Calculated properties

* bixbyite In<sub>2</sub>O<sub>3</sub> (space group Ia-3), missing indium atom, charge +1, spin 1, on the In site with 6 O at a mean 2.19 Å, about C1 symmetry, nucleus: In with 6 O at 2.07 to 2.29 Å, 2.29 Å from the atom with the most spin: r2SCAN on HSE06 geometries (remark: a lower, rearranged state exists; the state is in doubt; the isotropic part lacks core polarization) isotropic ¹¹⁵In hyperfine coupling a -47.9 MHz, axial ¹¹⁵In hyperfine coupling b (A∥ = a + 2b) -0.62 MHz